DFT results

PET-OMAD-S (machine-learned potential) run on NbW7 (space group R-3m), neutral Nb-on-W antisite (site 2 of 3), 32-atom cell, Nb-rich finished: E_f = -0.16 eV
PET-OMat-S (machine-learned potential) run on V6RhPd (space group No. 200), neutral Rh vacancy (Vac_Rh), 32 atoms per supercell, pure elements as reference finished: E_f = 3.90 eV
DFT-r2SCAN run on Sr2ScNbO6 (space group No. 12), neutral O self-interstitial (O_i), 30 atoms per supercell, pure elements as reference finished: E_f = 1.10 eV
SOGGA run on Sr2ZnGa4Ge3 (space group No. 115), neutral Zn self-interstitial (Zn_i), 40 atoms per supercell, pure elements as reference (remark: doubtful: it includes the strain energy of another functional's geometry) finished: E_f = 1.62 eV
DFT-r2SCAN run on InGa5Al2N8 (space group No. 156), neutral interstitial Cu (Cu_i), 48 atoms per supercell, pure elements as reference finished: E_f = 4.41 eV
SevenNet-l3i5 (machine-learned potential) run on Hf2Pt2Se5Te3 (space group No. 6), neutral Pt vacancy (V_Pt) (next to 3 Se and 3 Te), 24 atoms per supercell, pure elements as reference (remark: doubtful: it includes the strain energy of another functional's geometry) finished: E_f = 2.09 eV
DFT-HSE06 run on Zr3CN2 (space group No. 187), neutral Zr vacancy (V_Zr) (site 3 of 4), 36 atoms per supercell, pure elements as reference (remark: doubtful: it includes the strain energy of another functional's geometry) finished: E_f = 8.64 eV
DFT-r2SCAN run on Ge2SbSe3 (space group No. 2), neutral Ge vacancy (V_Ge) (3-fold site), 36 atoms per supercell, pure elements as reference (remark: doubtful: it includes the strain energy of another functional's geometry) finished: E_f = 0.81 eV
PET-OMat-S (machine-learned potential) run on TaW3Mo3N7 (space group No. 8), neutral W vacancy (V_W) (site 1 of 3), 42 atoms per supercell, pure elements as reference finished: E_f = -1.43 eV
DFT-r2SCAN run on zinc molybdate (ZnMoO4) (space group No. 12), neutral Zn vacancy (V_Zn) (site 2 of 2), 24 atoms per supercell, pure elements as reference finished: E_f = 5.61 eV
DFT-r2SCAN run on Sr2ZnAsBi (space group No. 36), neutral Bi vacancy (V_Bi), 30 atoms per supercell, pure elements as reference (remark: doubtful) finished: E_f = 2.94 eV
DFT-HSE06 run on In3GaAs4 (space group No. 6), neutral As self-interstitial (As_i), 32 atoms per supercell, pure elements as reference (remark: doubtful: it includes the strain energy of another functional's geometry) finished: E_f = 2.31 eV
rMS-RPBEl run on protactinium diphosphide (PaP2) (space group No. 129), neutral P vacancy (V_P) (5-fold site), in the phosphorus-rich limit, using a cell of 24 atoms (remark: doubtful: it includes the strain energy of another functional's geometry) finished: E_f = 3.06 eV
MACE-MPA-0 (machine-learned potential) run on Pd7Cu4In (space group P-1), neutral Pd vacancy (site 2 of 4), 24-atom cell, from the pure elements finished: E_f = 1.25 eV
rMS-RPBEl run on Pt7Ge (space group No. 225), neutral antisite Ge on the Pt sublattice (Ge_Pt) (next to 12 Pt), in the platinum-rich limit, using a cell of 32 atoms finished: E_f = 0.62 eV
DFT-PBEsol run on tin telluride (SnTe) (space group No. 164), neutral interstitial F (F_i), in the tellurium-rich limit, using a cell of 36 atoms (remark: doubtful) finished: E_f = -2.49 eV